Calculated properties

Compound, Space group, Theory, Enthalpy of mixing ΔH_mix from the P-3m1 end members Fr3HCl2 and Fr3HBr2 [meV atom⁻¹]
Fr3HBrCl, C2/m, PBE0+SOC, 2.654